Relaxed structures from a DFT study of the recoil ejection of F from the surface of initially bare MgO(100), then modified (O replaced by 2 F: 0.7 per nm²)

They can include metastable forms, forms that only their symmetry keeps from distorting, and reference structures, such as a clean host or a free molecule. Many lattices were held, and may come from another functional. Learned potentials proposed many of the starting structures, and made any amorphous part.

A slab (2 F, 48 Mg and 47 O atoms), relaxed in r2SCAN with the first 32 atoms held:
97
Lattice="11.8655 0 0 0 11.8655 0 0 0 19.9" pbc="T T F"
O 1.464 1.476 2
O 4.431 1.476 2
O 7.397 1.476 2
O 10.364 1.476 2
Mg 2.948 2.96 2.04
Mg 5.915 2.96 2.04
Mg 8.881 2.96 2.04
Mg 11.847 2.96 2.04
O 1.464 4.442 2
O 4.431 4.442 2
O 7.397 4.442 2
O 10.364 4.442 2
Mg 2.948 5.926 2.04
Mg 5.915 5.926 2.04
Mg 8.881 5.926 2.04
Mg 11.847 5.926 2.04
O 1.464 7.408 2
O 4.431 7.408 2
O 7.397 7.408 2
O 10.364 7.408 2
Mg 2.948 8.892 2.04
Mg 5.915 8.892 2.04
Mg 8.881 8.892 2.04
Mg 11.847 8.892 2.04
O 1.464 10.375 2
O 4.431 10.375 2
O 7.397 10.375 2
O 10.364 10.375 2
Mg 2.948 11.859 2.04
Mg 5.915 11.859 2.04
Mg 8.881 11.859 2.04
Mg 11.847 11.859 2.04
Mg 4.418 10.375 4.036
O 11.831 0.006 4.099
Mg 1.473 1.458 4.139
Mg 4.409 1.452 4.144
Mg 7.404 1.486 4.101
Mg 10.368 1.48 4.11
O 2.951 2.953 4.132
O 5.91 2.954 4.128
O 8.882 2.963 4.113
O 11.851 2.96 4.122
Mg 1.465 4.443 4.126
Mg 4.429 4.442 4.123
Mg 7.397 4.443 4.12
Mg 10.37 4.443 4.117
O 2.952 5.931 4.132
O 5.911 5.93 4.127
O 8.882 5.923 4.113
O 11.851 5.926 4.122
Mg 1.474 7.427 4.139
Mg 4.412 7.43 4.144
Mg 7.404 7.399 4.1
Mg 10.367 7.405 4.11
O 2.962 8.908 4.15
O 5.922 8.888 4.109
O 8.874 8.892 4.113
O 11.831 8.878 4.099
Mg 1.47 10.375 4.124
Mg 7.4 10.376 4.109
Mg 10.365 10.375 4.105
O 2.96 11.841 4.149
O 5.922 11.862 4.109
O 8.875 11.86 4.113
F 4.646 10.374 6.007
O 1.343 10.373 6.125
Mg 5.989 0.064 6.165
O 7.415 1.49 6.228
O 10.357 1.477 6.228
Mg 2.942 2.947 6.204
Mg 5.917 2.966 6.199
Mg 8.89 2.964 6.188
Mg 11.847 2.957 6.199
O 1.468 4.442 6.239
O 4.433 4.441 6.244
O 7.399 4.443 6.236
O 10.364 4.442 6.236
Mg 2.943 5.934 6.205
Mg 5.916 5.916 6.199
Mg 8.888 5.923 6.187
Mg 11.846 5.924 6.199
O 7.413 7.395 6.227
O 10.356 7.407 6.228
Mg 5.989 8.82 6.166
Mg 8.888 8.89 6.184
Mg 11.81 8.896 6.171
O 7.371 10.375 6.239
O 10.322 10.374 6.223
Mg 8.89 11.86 6.184
Mg 11.809 11.85 6.171
O 4.436 1.417 6.272
O 1.447 1.476 6.268
O 1.447 7.406 6.268
O 4.436 7.463 6.272
Mg 2.834 8.927 6.455
Mg 2.832 11.818 6.457
F 3.181 10.376 7.864
